PBEsol gives GaSiSn2Bi2 (space group Pm, #6) a density of states within about 0.4 eV of the Fermi energy of 0.516 states/eV per atom and an excess enthalpy over a mechanical mixture of I4mm GaSnBi and I4mm SiSnBi of 8.947 meV per atom. HSE06 predicts that a neutral native Au interstitial (Au_i) in La2Pd4AuSb3 (space group P-4m2, #115) (30-atom cell, from the pure elements) (remark: doubtful: it includes the strain energy of another functional's geometry) has a ΔEf of 1.58 eV.